DFT results

At the r2SCAN level, Ac1 O3 Sc1 in No. 74 shows a calculated min. direct gap of 4.61 eV and a calculated energy gap including spin-orbit interaction of 4.57 eV.
According to HSE06, C12H13NO5 in No. 2 has a calculated min. direct gap of 3.72 eV and a calculated energy gap including spin-orbit interaction of 3.58 eV.
At the HSE06 level, S2 Sr3 Te1 in No. 164 shows a calculated min. direct gap of 2.98 eV, a calculated energy gap including spin-orbit interaction of 2.06 eV and a calculated direct gap Eg,dir with spin-orbit coupling included of 2.91 eV.
At the r2SCAN level, SrMnOS in Cmc21 shows a calculated min. direct gap of 2.69 eV.